DFT results

Calculations on AuIn₃ in Fm3̄m with PBEsol+SOC (remark: doubtful: it includes the strain energy of another functional's geometry) yield an energy of mixing from Au and In in the Im-3m structure of -6.692 meV/atom.